Simulation summary

Calculations on Y4AuAsSe2 (space group P2/m) with SevenNet-l3i5 (machine-learned potential) yield a volume per atom of 25.3 A^3/atom.
With SCAN+rVV10, we obtain for hexagonal NbWMo₂Co₁₂ (space group #187) a density of states within about 0.4 eV of the Fermi energy of 0.599 states/eV per atom, a spin polarisation near the Fermi level of -0.95 % and a largest local magnetic moment (spin contribution) of 0.653 μB.
With PBEsol, we obtain for orthorhombic CaCoOS (space group #36) a volume per atom of 15.6 A^3/atom.
With vdW-DF, we obtain for kesterite-type Cu₂ZnGeTe₄ (uniaxially strained by +1.5% along [001]) an E_strained − E_unstrained of 0.685 meV/atom and a uniaxial stress (+ tensile, − compressive) of 0.475 GPa.
With BEEF-vdW, we obtain for Co3Pt5 (space group P4/mmm) a volume per atom of 14.3 A^3/atom.
Calculations on orthorhombic Ti₂NbNi₃Cu₃Al₃ (space group #44) with PET-MAD-S 1.6 (machine-learned potential) yield a volume per atom of 13.1 A^3/atom.
Calculations on trigonal Ni₃Pd₂Cu (space group #164) (3 GPa) with r2SCAN yield a density of states within about 0.2 eV of the Fermi energy of 0.693 states/eV per atom, a spin polarisation near the Fermi level of -57.51 % and a largest local magnetic moment (spin contribution) of 0.975 μB.
Calculations on K2Sc2Bi2S (space group I4/mmm) with r2SCAN-L yield a density of states within about 0.2 eV of the Fermi energy of 0.195 states/eV per atom.
With LDA (VWN), we obtain for tetragonal ordered Hf₀.₅Zr₀.₅SiO₄ (space group #111) (constrained to the HfZrTi₂O₈ lattice) a calculated band-gap energy of 1.11 eV.
Calculations on monoclinic Hf₂ZrO (space group #9) with r2SCAN yield an elastic Debye temperature θD of 340.3 K.
Calculations on trigonal VPt₂Se₅Te (space group #156) with rVV10 yield a total magnetic moment per atom of 0.15 μB per atom.
With PET-OMat-S+D3(BJ) (machine-learned potential), we obtain for half-Heusler YNiBi (space group #216) (ε_biax = +2% in the (001) plane) (remark: without LO-TO splitting) a highest optical phonon frequency at Γ of 182 cm-1.